Calculated properties

Formula & Space group & Case & Functional & Remark & Result \\
\hline
pristine Pd(111) & - & surface Pd atom (bonded to 9 Pd, and to Ti of the adsorbate; 0.1 Å above the adsorbate-free surface's top heavy atom) beside the adsorbed product of the step Ti(NMe2)4 → Ti(NMe2)3* + NMe2*, areal coverage of 0.95 per square nanometer & r2SCAN on r2SCAN+rVV10 geometries & the product may have lower forms & Bader charge of Pd (ground state) -0.26 e; Bader charge of Pd (with the core hole, counting its charge) -0.04 e \\
nickel disilicide (NiSi$_{2}$) & #225 & Pd interstitial migration & r²SCAN & - & Bader charge of Pd (in the lowest state) -1.30 e; magnetic moment of Pd (in the lowest state) 0 μB; relaxation volume (in the lowest state) 15.3 Å³; shortest Pd-Si distance (in the lowest state) 2.43 Å; shortest Pd-Ni distance (in the lowest state) 2.73 Å \\
trinickel silicide (Ni$_{3}$Si) & #221 & Pd incorporated on the Ni sublattice (Pd$_\text{Ni}$) & r²SCAN & - & Bader charge of Pd -0.58 e; magnetic moment of Pd 0.01 μB; relaxation volume 5.5 Å³; shortest Pd-Ni distance 2.51 Å; shortest Pd-Si distance 2.51 Å \\
columbium (Nb) & #229 & Pd interstitial migration & r²SCAN & - & Bader charge of Pd (in the lowest state) -1.42 e; magnetic moment of Pd (in the lowest state) 0 μB; relaxation volume (in the lowest state) 24.3 Å³; shortest Pd-Nb distance (in the lowest state) 2.36 Å \\